Computed values

compound; space group; method; magnetisation with spins free to turn [T]; net moment per magnetic atom with spins free to turn [μB]
CdMn3S4; P-43m, no. 215; DFT-r2SCAN; 0.00; 0.00
Li3MnScO3F2; P3m1, no. 156; r2SCAN+U; 0.00; 0.00
NaMnOF; P3m1, no. 156; r2SCAN+U; 0.00; 0.00
Na3MnRhO3F2; P3m1, no. 156; r2SCAN+U; 0.00; 0.00